Simulation summary

compound  symmetry  case  method  remark  result
Nb2MoO8  P1  N on O's site, site 1a at 0.24 0.58 0.63  r²SCAN with HSE06 band edges  further charges may be stable  (3+/-) charge transition level above the VBM 1.50 eV; (3+/-) charge transition level below the CBM 1.79 eV
Hg2BeTe3  Cmc21  Hg on Te's site, site 4a at 0 0.37 0.84  HSE06  further charges may be stable  (2+/0) charge transition level above the VBM 0.57 eV; (2+/0) charge transition level below the CBM 0.65 eV; (0/2-) charge transition level above the VBM 1.07 eV; (0/2-) charge transition level below the CBM 0.15 eV
Y2O2Te  I4/mmm  O on Te's site, in the growth that favours it most  r²SCAN with HSE06 band edges  -  defect formation energy of the +2 charge state for EF at the valence band edge 1.25 eV; defect formation energy of the +1 charge state for EF at the valence band edge 2.02 eV; defect formation energy of the 0 charge state for EF at the valence band edge 1.77 eV
bixbyite In2O3  Ia-3  Sn on In's site next to a vacancy of In  PBE0  the host may rearrange around Sn_In–v_In(+1)  complex binding energy for (Sn_In–v_In)• from Sn_In• + v_In× (positive = bound) 0.43 eV
C12H16AgBF4N4O2  P-4  (111) slab, terminated by half a layer of H over 2 H, half a layer of C, CN (out of CH2N), H, C (out of CN) and H, from the bulk band edges  HSE06  -  EA 0.96 eV
Cu2 K1 Nb1 Se4  Ama2  point defect v_Se, site multiplicity 4, Wyckoff letter b, coordinates 0.25, 0.29, 0.49  HSE06  further charges may be stable  (+/0) charge transition level above the VBM 0.97 eV; (+/0) charge transition level below the CBM 1.24 eV
cubic yttrium oxide fluoride  F-43m  (110) slab, terminated by half a layer of YOF over YOF  r2SCAN  -  surface energy σ 1.01 J m⁻²
Ba1 Pd1 S2  Cmcm  point defect Pd_i, Δμ at the growth limit of lowest defect ΔHf  r²SCAN+rVV10 with HSE06 band edges  further charges may be stable  defect formation energy of the +2 charge state for EF at the valence band edge 0.17 eV; defect formation energy of the +1 charge state for EF at the valence band edge 1.17 eV; defect formation energy of the 0 charge state for EF at the valence band edge 0.86 eV
Al2 Sm1 Zn2  I4/mmm  (001) slab, terminated by half a layer of Sm over Zn  r2SCAN  -  outward shift δz of outer Sm atoms with respect to mid-slab -0.33 Å
trigallium heptachloride (Ga3Cl7)  Pna21  (100) slab, terminated by half a layer of Cl over Cl, from the bulk band edges  HSE06  -  VBM depth below vacuum 7.72 eV
Ba3 F1 Si1  C2/m  -  r²SCAN+rVV10  -  cell volume per atom 36.5 Å3/atom
Ag2 Al7 Y3  R-3m  dilute Sn solute  r2SCAN  it replaces Al; with a chemical potential of -0.44 eV for the replaced atom  heat of solution with respect to the pure elemental solute -0.01 eV
Ba2 O6 Pt1 Zr1  Fm-3m  point defect Pt_Zr  r²SCAN with HSE06 band edges  further charges may be stable  emission linewidth at 300 K for hole capture by the -1 charge state 0.40 eV
Cu4 Gd4 Rb2 S9  C2/m  (100) slab, terminated by half a layer of S over Rb  r2SCAN  -  direction-averaged surface stress (tensile positive) -0.2 N/m
gamma-BIBO  -  point defect Cl_O, crystallographic site 4e, x/a = 0.23, y/b = 0.58, z/c = 0.94  DD-RSH-CAM  further charges may be stable  (+/0) charge transition level above the VBM 5.01 eV; (+/0) charge transition level below the CBM 1.04 eV; (0/-) charge transition level above the VBM 6.02 eV; (0/-) charge transition level below the CBM 0.04 eV
MgO  Fm-3m  Ag migration by the interstitial mechanism, rock-salt, charge +1  r2SCAN  -  three-dimensional migration energy 0.09 eV
gallium sesquitelluride (Ga2Te3)  Cc  point defect Mg_Ga, 4a position (0, 0.09, 0), optimal growth conditions for forming this defect  r²SCAN+rVV10 with HSE06 band edges  -  formation energy ΔEf with the Fermi level at the center of the bandgap 0.17 eV
baddeleyite (zirconium(IV) oxide)  -  point defect Ge_Zr  r2SCAN  -  metastable (0/-) charge transition level above the VBM 3.24 eV; metastable (-/2-) charge transition level above the VBM 2.84 eV
NixCu1−xNb2O6 (x = 0.25)  Pbcn  random alloy  r²SCAN+U  -  mean separation between nearest-neighbor nickel and oxygen atoms 2.08 Å; mean separation between nearest-neighbor copper and oxygen atoms 2.09 Å
Ruddlesden-Popper SrLa2Al2O7  I4/mmm  (101) slab, terminated by half a layer of Sr over O, from the bulk band edges  r2SCAN  -  EA 0.53 eV
HfO2  Pca21  Ti on Hf's site next to Y on Hf's site  HSE06  the host may rearrange around Ti_Hf–Y_Hf(+1)  complex binding energy for (Ti_Hf–Y_Hf)• from Ti_Hf• + Y_Hf× (positive = bound) 0.38 eV
Cr1 H6 O6 Rb3  R-3c  (10-14) slab, terminated by H over Rb0.5OH2 (out of RbO2H2), Rb0.5O (out of RbO2H2), O and RbCr  r²SCAN+U  -  surface energy σ 0.26 J m⁻²
beta-gallium sesquioxide  C2/m  Hf_Ga-Be_Ga complex  HSE06  -  (+/0) charge transition level above the VBM 0.73 eV; (+/0) charge transition level below the CBM 3.46 eV
Au1 In4 Pd1 Sr2  Amm2  (001) slab, terminated by half a layer of Sr over Sr, 2 In and Pd  r2SCAN  -  E_vac − EF 2.55 eV
CoAs2  P21/c  S on As's site, site 4e at 0.16 0.13 0.83, in the growth that favours it most  r²SCAN with HSE06 band edges  -  formation energy ΔEf with the Fermi level at the center of the bandgap 0.14 eV
Zn2SeS  P3m1  Se on Zn's site, site 1b at 1/3 2/3 0.48  r²SCAN with HSE06 band edges  further charges may be stable  (2+/+) charge transition level above the VBM 0.28 eV; (2+/+) charge transition level below the CBM 2.37 eV; (+/0) charge transition level above the VBM 0.76 eV; (+/0) charge transition level below the CBM 1.90 eV; (0/2-) charge transition level above the VBM 1.72 eV; (0/2-) charge transition level below the CBM 0.94 eV
Na3AsS3  P213  Mg on Na's site, site 4a at 0.82 0.82 0.82  HSE06  -  (+/-) charge transition level above the VBM 2.40 eV; (+/-) charge transition level below the CBM 1.03 eV
In2 Se6 Zn3  R3  point defect In_Zn  DD-RSH-CAM  -  (+/0) charge transition level above the VBM 2.29 eV; (+/0) charge transition level below the CBM 0.02 eV
Mn3 Sn2  Pnma  dilute Ca solute  r2SCAN  it replaces Mn; with a chemical potential of -0.1 eV for the replaced atom  heat of solution with respect to the pure elemental solute 0.35 eV
O13 P4 Y2  C2221  (110) slab, terminated by O (out of YPO2) over O, YPO (out of YPO2) and O  r2SCAN  -  outward shift δz of outer O atoms with respect to mid-slab -0.11 Å
alpha-quartz SiO2  P3221  B on Si's site next to Sn on Si's site  HSE06  -  complex binding energy for neutral defects (positive = bound) 0.37 eV
ordered Sr0.5Ca0.5Te  R-3m  (10-14) slab, terminated by SrCaTe2 over SrCaTe2  r²SCAN+rVV10  -  surface energy σ 0.44 J m⁻²